DFT results

Within r²SCAN+U, Ac2FeInO6 (C2/m) is found to have a largest spin moment within a sphere of 4.00 μB.
AgBCl4 (P-42c) was studied in r²SCAN + spin-orbit coupling, where its valence spin splitting equals 0.00 meV and its conduction spin splitting equals 0.00 meV.
monoclinic calcium zinc antimonide (Ca3Zn2Sb4) (No. 12) was studied in r²SCAN+rVV10, where its mean Bader basin volume (Ca) equals 15.1 Å³, its mean Bader basin volume (Zn) equals 17.7 Å³ and its mean Bader basin volume (Sb) equals 39.7 Å³.
Within r²SCAN, cubic Ni-Ir compound NiIr7 (No. 225) is found to have a magnetisation of 0.27 T and a spin polarisation at Fermi level of -12 %.